{"compound": "monoclinic B1 F7 N2 O1 S2", "space_group": "P21/m, No. 11", "method": "r2SCAN+rVV10", "formation energy from the elements [eV/atom]": -1.55}
{"compound": "orthorhombic Ca2 Ce1 Li1 S3 Se1", "space_group": "Pnma, No. 62", "method": "DFT-r2SCAN", "formation energy from the elements [eV/atom]": -2.21}